We ran RPBE on I2 on the bare copper (111) surface (coverage 1.14 per nm², reacted: split into 2 × I (on Cu), 1 I-I bond opened) (remark: the same calculation in r2SCAN+rVV10 missed its lab check) and found that its adsorption energy of the reacted state relative to the gas-phase molecule (negative if exothermic) is -2.64 eV.